DFT results

| formula | symmetry | theory | states at the Fermi level [per eV per atom] |
|---|---|---|---|
| neodymium iron silicide NdFeSi | No. 129 | r2SCAN meta-GGA | 0.68 |
| Sr-Rh-In-Ga compound Sr₂Rh₄InGa₃ | No. 115 | r2SCAN meta-GGA | 0.41 |
| ScZr2C2 | Immm | r2SCAN meta-GGA | 0.43 |
| Ti-Ta-Co compound TiTaCo₂ | No. 123 | r2SCAN meta-GGA | 0.70 |
| Cr-Pt-Al compound CrPt₁₂Al₃ | No. 123 | r2SCAN meta-GGA | 0.89 |
| calcium yttrium hafnium phosphide Ca₂YHfP₄ | No. 10 | r2SCAN meta-GGA | 0.33 |
| Ba-Au-Sn compound Ba₃Au₂Sn₃ | No. 63 | r2SCAN meta-GGA | 0.73 |
| Mg-Hf-Pd compound MgHf₅Pd₆ | No. 71 | r2SCAN meta-GGA | 0.70 |
| Sc-Pd-Ag-Ga compound ScPdAgGa | No. 216 | r2SCAN meta-GGA | 0.48 |
| magnesium copper germanide MgCu₂Ge | No. 63 | r2SCAN meta-GGA | 0.33 |
| Ni2In-type MnFeGe | P63/mmc | r2SCAN meta-GGA | 0.49 |
| niobium gallium silicide Nb₁₂Ga₃Si | No. 47 | r2SCAN meta-GGA | 1.42 |